Calculated properties

## NiRhF6 (R-3, no. 148), (10-10) surface plane, d_slab = 5.7 Å
PBEsol results
net magnetic moment μ: 0.37 μB per atom

## Pd3In (P63/mmc), (0001) surface, 15.9 Å film
HISS results
electron work function: 4.75 eV

## Ir4Rh4Ni, thin film exposing the (110) face, around 11 Å in thickness, indices relative to the ordered structure's axes
r2SCAN results
electron work function: 5.25 eV

## Sr4MnRe3Si4 (I-42m, no. 121)
HISS results
remark: not the ground state
density of states within about 0.4 eV of the Fermi energy: 0.313 states/eV per atom
spin polarization around the Fermi energy: 34.42 %
highest spin magnetic moment among all atomic sites: 4.170 Bohr magnetons